Q: What does DFT-HSE06 give for Al on Hf's site next to Ta on Hf's site in HfO2 [Pca21] (charge -1, spin 1/2, about C1 symmetry, nucleus: Ta with 7 O at 1.97 to 2.33 Å, part of the defect and with the most spin) (remark: the electron may be partly the host's own)?
A: The net spin on the atom (in its Voronoi cell) is 0.715 electrons, the net s spin on the atom (in its PAW sphere) is 0.084 electrons, the net p spin on the atom (in its PAW sphere) is 0.001 electrons, the net d spin on the atom (in its PAW sphere) is 0.709 electrons and the net f spin on the atom (in its PAW sphere) is 0.001 electrons.